DFT results

- GaSc2KO5 (P63/mmc): HSE06 theoretical direct band gap 5.13 eV
- CdGeTe2 (R3m): HSE06 theoretical direct band gap 0.45 eV, theoretical band gap including spin-orbit coupling 0.00 eV